Crystal, Symmetry, System, Functional, Result, measured
NdS2, P21/c, -, r²SCAN, C44 56.6 GPa; C55 36.4 GPa; C66 37.5 GPa; C15 0.8 GPa; C25 4.1 GPa; C35 8.1 GPa, -
MnPt3Cu, Cmcm, -, r²SCAN, magnitude of the Mn spin magnetic moment with spin-orbit coupling 3.91 μ_B, -
Cu3O2Cl2, P-1, -, r²SCAN+rVV10, formation energy from the elements -0.74 eV/atom, -
Au2NiZr6, P-62m, -, r²SCAN, ε′(633 nm) -0.63; imaginary part of the dielectric constant at a wavelength of 633 nm 21, -
PaY2Tl3S6, C2/m, -, r²SCAN+rVV10, atomic volume 26.8 Å^3/atom, -
LuCmSe3, Cmcm, -, r²SCAN+rVV10, formation energy from the elements -2.08 eV/atom, -
CaNi4SbP2, P4/mmm, -, r²SCAN, ε′(633 nm) 0.01; imaginary part of the dielectric constant at a wavelength of 633 nm 12, -
FeYO4, I41/amd, -, HSE, calculated band gap Eg 1.56 eV, -
TlGd(PO4)2, I-4m2, -, r²SCAN, magnitude of the Gd spin magnetic moment with spin-orbit coupling 6.85 μ_B; spin contribution to the total magnetic moment with SOC 6.97 μB per formula unit, -
NbV2Mo, Pmma, -, r²SCAN, ε′(633 nm) -5.1; imaginary part of the dielectric constant at a wavelength of 633 nm 28, -
RhMn4Ta5, P4/mmm, -, r²SCAN, minimum tantalum–manganese bond distance d_min 2.61 Å; minimum tantalum–rhodium bond distance d_min 2.78 Å, -
VCsOF4, Pnma, -, HSE, calculated band gap Eg 5.51 eV, -
SrCaRhZn, R3m, -, r²SCAN+rVV10, minimum rhodium–zinc bond distance d_min 2.47 Å; minimum calcium–zinc bond distance d_min 3.05 Å; minimum strontium–rhodium bond distance d_min 3.20 Å, -
CrAuS2, R-3m, -, r²SCAN shifted to the HSE06 gap, long-wavelength refractive index 2.91; electronic contribution to the dielectric constant 8.48; refractive index at 589 nm 3.25; birefringence in the long-wavelength limit 0.228; Δn(589 nm) 0.205; threshold energy for direct absorption of 1 per micrometer 2.66 eV, -
cubic Hf3N4, I-43d, -, r²SCAN + SOC, spin-orbit splitting energy Δ0 of the valence band 0.24 eV; spin splitting ΔEVB 0.00 meV; CB spin splitting 6 meV, -
Mn2LiGeO6, P1, -, r²SCAN+U, energy separation to the next valence band of the same spin 0.76 eV, -
LaSc2Co, C2/m, -, r²SCAN, magnetic moment 0.00 Bohr magnetons per atom, -
Pd2IrMg6, P-3m1, Ir-193 Moessbauer spectrometry, r²SCAN, Ir Mössbauer shift δ (w.r.t. Ir metal) 0.25 mm/s, -
UK2Rb3O6, C2/m, -, r²SCAN shifted to the HSE06 gap, refractive index n along [010] at λ = 589 nm 1.82; real part of the refractive index for E ∥ a at 589 nm 1.84; refractive index at 589 nm normal to the ab plane 2.35, -
InRhNiHf, F-43m, -, r²SCAN, interband ε2 at 0.5 eV 84; interband ε2 at 0.75 eV 38; interband ε2 at 1 eV 31; interband ε2 at 1.25 eV 20; interband ε2 at 1.5 eV 14; interband ε2 at 2 eV 11, -
AuKGeS3, P21/c, -, r²SCAN+rVV10 shifted to the HSE06 gap, c-axis refractive index at 589 nm 2.35; refractive index n along [010] at λ = 589 nm 2.37; refractive index at 589 nm normal to the bc plane 2.62, -
SnAl2Br8, C2/m, -, r²SCAN+rVV10, electron band mass 1.40 m₀, -
Pd2Si, I4/mmm, -, r²SCAN, formation energy from the elements -0.62 eV/atom, Pd2Si (P-62m): formation enthalpy -240.2 kJ/mol
ScFe4Al, F-43m, -, r²SCAN, minimum Fe–Fe interatomic distance 2.44 Å; minimum iron–aluminum bond distance d_min 2.86 Å; minimum scandium–iron bond distance d_min 2.86 Å, -